Calculated properties

At the rev-vdW-DF2 level, the band of the torsion of OH bonded to Si (one mode per cell) at the reacting site after the step O-Ru(C5H5)* + H2O → O-Ru(OH)* + CpH (earlier: RuCp2 binds at O-H and loses Cp as CpH) on α-cristobalite SiO2(101) with 4.9 single silanols per nm² (1.6 nm² cell) (remark: such values missed their lab check in r2SCAN+rVV10; the product may have lower forms) shows a harm. freq. of 761 cm-1.